DFT results

Sr2MgGeTe [P63/mmc]
functional: HSE06 hybrid DFT
calculated E_gap: 0.82 eV

NaNiVO4 [P4_122, no. 91]
functional: r2SCAN meta-GGA
atomic volume: 10.7 Å³ per atom